## Ag2Al2Se3S in C2
PET-OMat-S (machine-learned potential) results
average volume per atom: 24.3 A^3/atom

## In2CrAlO6 in R3
SevenNet-l3i5 (machine-learned potential) results
average volume per atom: 11.1 A^3/atom

## TiNi2Te3 in P2_1/m
BEEF-vdW results
average volume per atom: 23.7 A^3/atom

## Mg3Y2LuIr2Au in Amm2
DFT (r2SCAN) results
average volume per atom: 20.7 A^3/atom

## Ca2NiCuSn4 in Amm2
PET-OMat-S (machine-learned potential) results
average volume per atom: 24.0 A^3/atom

## In2PAs in Cm
DFT (r2SCAN) results
average volume per atom: 27.1 A^3/atom

## La2Cu4AsP3 in Amm2
DFT-PBEsol results
average volume per atom: 16.9 A^3/atom

## GeSiO4 in Pc
rigid-ion Morse (force field) results
remark: doubtful
average volume per atom: 18.2 A^3/atom

## MgZnSi2O6 in C2/c
r2SCAN+D3(BJ) results
average volume per atom: 10.7 A^3/atom

## CaPdAgSi2 in I-4m2
DFT (r2SCAN) results
average volume per atom: 18.1 A^3/atom

## CdSnPAs in I2_12_12_1
DFT-PBEsol results
average volume per atom: 26.4 A^3/atom

## Pt4NiAlCo4 in Cmmm
DFT-PBEsol results
average volume per atom: 12.7 A^3/atom

## PtNb2Te6 in C2/m
r2SCAN+rVV10 results
average volume per atom: 27.3 A^3/atom

## V5PtC2 in Immm
DFT (r2SCAN) results
average volume per atom: 11.4 A^3/atom

## CoPt4Cu5 in P-1
MACE-MPA-0 (machine-learned potential) results
average volume per atom: 13.5 A^3/atom

## Ta3Pt5 in Cmmm
DFT (r2SCAN) results
average volume per atom: 15.9 A^3/atom

## ZrIrCuAl in F-43m
MACE-MPA-0 (machine-learned potential) results
average volume per atom: 15.8 A^3/atom

## NbRuNiAl in I-4m2
r2SCAN+rVV10 results
average volume per atom: 13.9 A^3/atom

## TiMnO4 in I-4m2
DFT-PBEsol results
average volume per atom: 10.8 A^3/atom

## Sb3AsSe6 in P2_1/m
HSE06+D3 results
average volume per atom: 27.7 A^3/atom

## La2PdO2 in I4/mmm
MACE-MPA-0 (machine-learned potential) results
average volume per atom: 20.6 A^3/atom

## TaTiFe in Imma
PET-OMat-S (machine-learned potential) results
average volume per atom: 14.9 A^3/atom

## Al2InSi3C3N3 in P31m
hybrid DFT (HSE06) results
average volume per atom: 11.0 A^3/atom

## KLiMgO2 in C2/m
DFT (r2SCAN) results
average volume per atom: 12.9 A^3/atom

## RhNbO4 in I4_1md
DFT (r2SCAN) results
average volume per atom: 11.2 A^3/atom

## Mo4CrW3Mn4Al4 in P-43m
DFT (r2SCAN) results
remark: not the ground state; doubtful
average volume per atom: 14.9 A^3/atom

## Ba3Ag3AuIn2 in Cm
DFT (r2SCAN) results
average volume per atom: 30.3 A^3/atom

## SrMg2P2O8 in P-3
DFT (r2SCAN) results
average volume per atom: 14.3 A^3/atom

## ZrFeH in Pmma
hybrid DFT (HSE06) results
remark: doubtful: the cells may be in different spin or electronic states, so their differences needn't come from the stated change
average volume per atom: 12.3 A^3/atom

## InGaAl2Se6 in Cm
rev-vdW-DF2 results
average volume per atom: 24.8 A^3/atom

## VFe4S4 in I4/m
DFT-PBEsol results
average volume per atom: 12.5 A^3/atom

## Cu2HgSiTeS3 in Cm
DFT-PBEsol results
average volume per atom: 20.8 A^3/atom